{"compound": "initially clean Si(100)-p(2×2) (asymmetric dimers) with 0.8 HCl/nm² added", "system": "recoil ejection of SiCl from the surface, SiCl group with 3 Si–Si bonds to the solid and its Si at 1.94 Å below the outermost atom, launched as a whole with 9.184 eV along the outward normal, 1.18 nm² surface cell, T = 0 K, single trajectory", "method": "r2SCAN molecular dynamics", "pull-back force on SiCl at 9.86 fs [eV/Å]": 3.37, "pull-back force on SiCl at 20.52 fs [eV/Å]": 4.50, "pull-back force on SiCl at 34.27 fs [eV/Å]": 3.75, "pull-back force on SiCl at 49.62 fs [eV/Å]": 2.24, "pull-back force on SiCl at 69.42 fs [eV/Å]": 1.81, "pull-back force on SiCl at 93.62 fs [eV/Å]": 1.20}